Computed values

At the GGA-PBEsol level, wurtzite-structure GaN with 25% of its cation sites occupied by Er (stress-free, one quasi-random Ga36Er12N48 cell) (remark: the same calculation in r2SCAN+rVV10 missed its lab check) shows an optical permittivity perpendicular to c of 6.36 and an optical permittivity along c of 6.49.
At the DFT-LDA level, wz-ZnO:Na,Ga with 8.33% Na and 8.33% Ga as percentages of all cation sites (stress-free, one quasi-random Zn40Na4Ga4O48 cell) (remark: the same calculation in r2SCAN+rVV10 missed its lab check) shows an optical permittivity perpendicular to c of 4.92 and an optical permittivity along c of 4.92.
At the DFT-LDA level, wurtzite-structure Al0.75Sc0.25N with 8.33% of its cation sites occupied by Ga ((0001) film at +1% biaxial strain, one quasi-random Al32Sc12Ga4N48 cell) (remark: the same calculation in r2SCAN+rVV10 missed its lab check) shows an optical permittivity perpendicular to c of 5.26 and an optical permittivity along c of 5.53.
According to HSE06 hybrid DFT, wz-GaN:Ca,Zr with 25% Ca and 25% Zr as percentages of all cation sites (stress-free, one quasi-random Ga24Ca12Zr12N48 cell) (remark: the same calculation in r2SCAN+rVV10 missed its lab check) has an optical permittivity perpendicular to c of 5.51 and an optical permittivity along c of 5.62.
According to HSE06 hybrid DFT, As-doped wurtzite AlN (8.33% anion substitution) (stress-free, Al48N44As4 cell) (remark: the same calculation in r2SCAN+rVV10 missed its lab check) has an optical permittivity perpendicular to c of 4.60 and an optical permittivity along c of 4.92.
At the HSE06 hybrid DFT level, wurtzite-structure Al0.75Sc0.25N with 12.5% cation-site occupancy by titanium and 4.17% charge-compensating metal-site vacancies (stress-free, one quasi-random Al28Sc12Ti6N48 cell) (remark: the same calculation in r2SCAN+rVV10 missed its lab check) shows an optical permittivity perpendicular to c of 5.08 and an optical permittivity along c of 5.39.
According to GGA-PBEsol, wurtzite-structure GaN with 16.7% of its cation sites occupied by La ((0001) film at +3% biaxial strain, one quasi-random Ga40La8N48 cell) (remark: the same calculation in r2SCAN+rVV10 missed its lab check) has an optical permittivity perpendicular to c of 7.08 and an optical permittivity along c of 7.00.
At the GGA-PBEsol level, wurtzite AlN with Sc on 16.7% of the cation sites, with the dopants filling whole columns along c (stress-free, Al40Sc8N48 cell) (remark: the same calculation in r2SCAN+rVV10 missed its lab check) shows an optical permittivity perpendicular to c of 5.00 and an optical permittivity along c of 5.23.
According to GGA-PBEsol, wz-AlN:Mg,V with 4.17% Mg and 2.08% V as percentages of all cation sites (stress-free, one quasi-random Al45Mg2VN48 cell) (remark: the same calculation in r2SCAN+rVV10 missed its lab check) has an optical permittivity perpendicular to c of 4.76 and an optical permittivity along c of 5.06.
At the GGA-PBEsol level, wurtzite ZnO with Mg on 16.7% of the cation sites ((0001) film at -2% biaxial strain, one quasi-random Zn40Mg8O48 cell) (remark: the same calculation in r2SCAN+rVV10 missed its lab check) shows an optical permittivity perpendicular to c of 4.53 and an optical permittivity along c of 4.69.
According to DFT-LDA, wurtzite-structure GaN with 16.7% of its cation sites occupied by Y (stress-free, one quasi-random Ga40Y8N48 cell) (remark: the same calculation in r2SCAN+rVV10 missed its lab check) has an optical permittivity perpendicular to c of 6.12 and an optical permittivity along c of 6.23.
According to r²SCAN+rVV10, wurtzite ZnO with Mg on 33.3% of the cation sites ((0001) film at 0% biaxial strain, one quasi-random Zn32Mg16O48 cell) (remark: this method missed its lab check) has an optical permittivity perpendicular to c of 3.66 and an optical permittivity along c of 3.73.
At the r²SCAN+rVV10 level, wz-GaN:Zn,Nb with 33.3% Zn and 16.7% Nb as percentages of all cation sites (stress-free, one quasi-random Ga24Zn16Nb8N48 cell) (remark: this method missed its lab check) shows an optical permittivity perpendicular to c of 6.64 and an optical permittivity along c of 7.02.
According to GGA-PBEsol, Be-doped wurtzite GaN with 12.5% cation substitution and compensating N vacancies on 4.17% of N sites (stress-free, one quasi-random Ga42Be6N46 cell) (remark: the same calculation in r2SCAN+rVV10 missed its lab check) has an optical permittivity perpendicular to c of 5.79 and an optical permittivity along c of 5.94.
At the HSE06 hybrid DFT level, wz-GaN:Ca,Ti with 16.7% Ca and 16.7% Ti as percentages of all cation sites (stress-free, one quasi-random Ga32Ca8Ti8N48 cell) (remark: the same calculation in r2SCAN+rVV10 missed its lab check) shows an optical permittivity perpendicular to c of 5.54 and an optical permittivity along c of 5.65.
According to DFT-LDA, wz-AlN with Y on 25% of all cation sites, ordered into alternate cation layers along c (stress-free, Al36Y12N48 cell) (remark: the same calculation in r2SCAN+rVV10 missed its lab check) has an optical permittivity perpendicular to c of 5.54 and an optical permittivity along c of 5.34.
According to r2SCAN meta-GGA, wurtzite-structure Al0.67Sc0.33N with 50% of its cation sites occupied by Ga (stress-free, one quasi-random Ga24Sc16Al8N48 cell) (remark: the same calculation in r2SCAN+rVV10 missed its lab check) has an optical permittivity perpendicular to c of 5.52 and an optical permittivity along c of 5.72.
At the GGA-PBEsol level, GaN (wurtzite) ((0001) film at -3% biaxial strain) (remark: the same calculation in r2SCAN+rVV10 missed its lab check) shows an optical permittivity perpendicular to c of 5.60 and an optical permittivity along c of 6.05.
At the r2SCAN meta-GGA level, wurtzite-structure GaN with 8.33% of its cation sites occupied by Gd ((0001) film at +2% biaxial strain, one quasi-random Ga44Gd4N48 cell) (remark: the same calculation in r2SCAN+rVV10 missed its lab check) shows an optical permittivity perpendicular to c of 5.81 and an optical permittivity along c of 5.82.
According to r2SCAN meta-GGA, wz-AlN:Sr,Ti with 25% Sr and 25% Ti as percentages of all cation sites (stress-free, one quasi-random Al24Sr12Ti12N48 cell) (remark: the same calculation in r2SCAN+rVV10 missed its lab check) has an optical permittivity perpendicular to c of 5.68 and an optical permittivity along c of 5.71.
At the DFT-LDA level, wurtzite Al0.75Sc0.25N with Ti on 8.33% of the cation sites and C on 8.33% of the anion sites (stress-free, one quasi-random Al32Sc12Ti4C4N44 cell) (remark: the same calculation in r2SCAN+rVV10 missed its lab check) shows an optical permittivity perpendicular to c of 5.82 and an optical permittivity along c of 6.35.
At the r²SCAN+rVV10 level, wurtzite AlN with B on 16.7% of the cation sites and Y on 16.7% of the cation sites (stress-free, one quasi-random Al32B8Y8N48 cell) (remark: this method missed its lab check) shows an optical permittivity perpendicular to c of 4.94 and an optical permittivity along c of 5.00.
At the DFT-LDA level, wurtzite-structure Al0.75Sc0.25N with 12.5% of its cation sites occupied by Lu (stress-free, one quasi-random Al30Sc12Lu6N48 cell) (remark: the same calculation in r2SCAN+rVV10 missed its lab check) shows an optical permittivity perpendicular to c of 5.49 and an optical permittivity along c of 5.81.
According to r²SCAN+rVV10, wz-GaN:Zn,Nb with 25% Zn and 12.5% Nb as percentages of all cation sites (stress-free, one quasi-random Ga30Zn12Nb6N48 cell) (remark: this method missed its lab check) has an optical permittivity perpendicular to c of 6.28 and an optical permittivity along c of 6.66.
According to HSE06 hybrid DFT, wurtzite-structure Ga0.75Sc0.25N with 12.5% of its cation sites occupied by Lu (stress-free, one quasi-random Ga30Sc12Lu6N48 cell) (remark: the same calculation in r2SCAN+rVV10 missed its lab check) has an optical permittivity perpendicular to c of 5.40 and an optical permittivity along c of 5.58.
According to r²SCAN+rVV10, wurtzite-structure Al0.75Sc0.25N with 6.25% cation-site occupancy by hafnium and 2.08% charge-compensating metal-site vacancies ((0001) film at +1% biaxial strain, one quasi-random Al32Sc12Hf3N48 cell) (remark: this method missed its lab check) has an optical permittivity perpendicular to c of 5.00 and an optical permittivity along c of 5.32.
According to r2SCAN meta-GGA, wz-AlN:Mg,Ti with 16.7% Mg and 16.7% Ti as percentages of all cation sites ((0001) film at +1% biaxial strain, one quasi-random Al32Mg8Ti8N48 cell) (remark: the same calculation in r2SCAN+rVV10 missed its lab check) has an optical permittivity perpendicular to c of 4.95 and an optical permittivity along c of 5.27.
At the GGA-PBEsol level, wurtzite-structure GaN with 33.3% of its cation sites occupied by Sc ((0001) film at 0% biaxial strain, one quasi-random Ga32Sc16N48 cell) (remark: the same calculation in r2SCAN+rVV10 missed its lab check) shows an optical permittivity perpendicular to c of 6.23 and an optical permittivity along c of 6.46.
According to HSE06 hybrid DFT, hexagonal wurtzite ZnO with 2.08% oxygen deficiency in the form of uncompensated vacancies (stress-free, Zn48O47 cell) (remark: the same calculation in r2SCAN+rVV10 missed its lab check) has an optical permittivity perpendicular to c of 3.87 and an optical permittivity along c of 3.93.
According to r²SCAN+rVV10, wurtzite-structure GaN with 33.3% of its cation sites occupied by Lu ((0001) film at -2% biaxial strain, one quasi-random Ga32Lu16N48 cell) (remark: this method missed its lab check) has an optical permittivity perpendicular to c of 5.77 and an optical permittivity along c of 5.93.
According to DFT-LDA, wurtzite GaN with Be on 16.7% of the cation sites and Si on 16.7% of the cation sites (stress-free, one quasi-random Ga32Be8Si8N48 cell) (remark: the same calculation in r2SCAN+rVV10 missed its lab check) has an optical permittivity perpendicular to c of 5.33 and an optical permittivity along c of 5.52.
At the r²SCAN+rVV10 level, wurtzite-structure GaN with 4.17% of its cation sites occupied by Sc (stress-free, one quasi-random Ga46Sc2N48 cell) (remark: this method missed its lab check) shows an optical permittivity perpendicular to c of 5.44 and an optical permittivity along c of 5.60.